Formula	Symmetry	Method	Bulk modulus [GPa]
VSn2	P6222	r²SCAN	101